DFT results

Cd3HgZn2Te6 in P1 | PET-MAD-S 1.6 (machine-learned potential) | transverse speed of sound in a polycrystal 1.647 km/s | elastic Debye temperature 171.6 K
Cs2Rb3KBr6 in Cmmm | SevenNet-l3i5 (machine-learned potential) | transverse speed of sound in a polycrystal 1.267 km/s | elastic Debye temperature 125.0 K
CSi5 in C2/m | GFN1-xTB (tight binding) | transverse speed of sound in a polycrystal 4.789 km/s | elastic Debye temperature 610.6 K
ordered PdSi0.25Ge0.75 in Pm | PET-OMAD-S (machine-learned potential) | transverse speed of sound in a polycrystal 2.347 km/s | elastic Debye temperature 314.8 K
Cs2AgAuO2 in Fmmm | DFT-PBEsol | transverse speed of sound in a polycrystal 1.218 km/s | elastic Debye temperature 137.0 K
Sc3InO6 in R3 | MACE-MPA-0 (machine-learned potential) | transverse speed of sound in a polycrystal 4.048 km/s | elastic Debye temperature 582.9 K
Mn2SeSO8 in Amm2 | CHGNet 0.3.0 (machine-learned potential) | transverse speed of sound in a polycrystal 2.276 km/s | elastic Debye temperature 319.7 K
ordered Rb0.5K0.5Ba3 in P-6m2 | PET-MAD-S 1.6 (machine-learned potential) | transverse speed of sound in a polycrystal 1.213 km/s | elastic Debye temperature 96.82 K
InGaAu2S6 in P1 | PET-MAD-S 1.6 (machine-learned potential) | transverse speed of sound in a polycrystal 1.783 km/s | elastic Debye temperature 207.0 K
NaLi3Ta2Nb2O12 in Cm | SevenNet-0+D3(BJ) (machine-learned potential) | transverse speed of sound in a polycrystal 1.890 km/s | elastic Debye temperature 259.1 K
Cs2SrPbF6 in Fm-3m | DFT-PBE | transverse speed of sound in a polycrystal 1.885 km/s | elastic Debye temperature 220.6 K
Ga2Sc3AlB2N8 in C2 | MACE-MPA-0 (machine-learned potential) (remark: doubtful: it relaxed to a cell whose proportions differ from the given one's by over 8%) | transverse speed of sound in a polycrystal 4.012 km/s | elastic Debye temperature 607.4 K
Ba4Si3GeO12 in P1 | MACE-MPA-0 (machine-learned potential) | transverse speed of sound in a polycrystal 2.517 km/s | elastic Debye temperature 324.1 K
In6P4SbAs in C222 | GFN1-xTB (tight binding) | transverse speed of sound in a polycrystal 1.777 km/s | elastic Debye temperature 196.9 K
Cd12Se9Te2S in Cm | PET-OMat-S (machine-learned potential) | transverse speed of sound in a polycrystal 1.680 km/s | elastic Debye temperature 179.7 K
Na2LiRh3O6 in C2/m | DFT-PBE | transverse speed of sound in a polycrystal 3.198 km/s | elastic Debye temperature 481.2 K
InGaPAs in I212121 | DFT (r2SCAN) | transverse speed of sound in a polycrystal 2.843 km/s | elastic Debye temperature 325.7 K
In5AlAsNSb4 in Pm | PET-OMAD-S (machine-learned potential) | transverse speed of sound in a polycrystal 1.895 km/s | elastic Debye temperature 206.4 K
SnGeC2Si8 in Cm | PET-OMat-S (machine-learned potential) | transverse speed of sound in a polycrystal 3.860 km/s | elastic Debye temperature 490.1 K
Mg2SiGeO6 in Cm | MACE-MPA-0 (machine-learned potential) | transverse speed of sound in a polycrystal 3.124 km/s | elastic Debye temperature 487.4 K
SrCaSi4 in P2/c | PET-OMAD-S (machine-learned potential) | transverse speed of sound in a polycrystal 3.426 km/s | elastic Debye temperature 409.9 K
KNa3In4Te8 in P422 | PET-OMAD-S (machine-learned potential) | transverse speed of sound in a polycrystal 1.325 km/s | elastic Debye temperature 140.7 K
Cd6SeS2Te3 in P31m | DFT-PBEsol | transverse speed of sound in a polycrystal 1.594 km/s | elastic Debye temperature 172.4 K
SnPbGe2Si20 in P1 | GFN1-xTB (tight binding) | transverse speed of sound in a polycrystal 3.553 km/s | elastic Debye temperature 413.2 K
Sc3In2AlN6 in P2/m | PET-OMat-S+D3(BJ) (machine-learned potential) | transverse speed of sound in a polycrystal 4.771 km/s | elastic Debye temperature 701.5 K
ordered SnAs0.25P0.75 in Pm-3m | SevenNet-0 (machine-learned potential) | transverse speed of sound in a polycrystal 2.473 km/s | elastic Debye temperature 290.5 K
Zn3NiTiSiO8 in R3m | CHGNet 0.3.0 (machine-learned potential) | transverse speed of sound in a polycrystal 3.070 km/s | elastic Debye temperature 469.8 K
Co3Au in Pm-3m | EAM (force field) | transverse speed of sound in a polycrystal 2.079 km/s | elastic Debye temperature 299.4 K
ordered Si0.125Ge0.875 in P-43m | DFT-PBEsol | transverse speed of sound in a polycrystal 3.199 km/s | elastic Debye temperature 372.7 K
Ta2V2C3N in Fmm2 | MACE-MPA-0 (machine-learned potential) | transverse speed of sound in a polycrystal 3.185 km/s | elastic Debye temperature 488.5 K
Sc4Au4SnGe3 in P-43m | DFT-PBEsol | transverse speed of sound in a polycrystal 2.284 km/s | elastic Debye temperature 278.3 K
Ge3C in P-4m2 | GFN1-xTB (tight binding) | transverse speed of sound in a polycrystal 2.986 km/s | elastic Debye temperature 376.5 K